formula	case	functional	remark	final-state (screening) contribution to the Si 2p binding energy shift relative to the same atom in the defect-free structure [eV]
Si$_{4}$O$_{5}$N$_{2}$ layer on the (001) surface of silicon	Si atom (bonded to 1 N at 1.80 Å and 3 Si at 2.29 to 2.45 Å; 1.0 Å from the defect's centre; 1.3 Å into the amorphous Si4O5N2 from the interface) at an N vacancy (charge -1; 1.6 Å into the amorphous Si4O5N2 from the interface) in a stack	PBEsol ΔSCF on HSE06 geometries	atoms' shifts narrowly missed their lab check; one small model of the interface; the frozen core made Si's shifts 12% too large in test molecules	-0.48